Computed values

HSE06 run on CH8N4O4S (P-1, No. 2) finished: theoretical lowest direct bandgap = 7.07 eV, theoretical band gap in the presence of spin-orbit coupling = 7.01 eV
HSE06 run on Ca2SrAsN (P4/mmm, No. 123) finished: theoretical lowest direct bandgap = 1.05 eV, theoretical band gap in the presence of spin-orbit coupling = 1.04 eV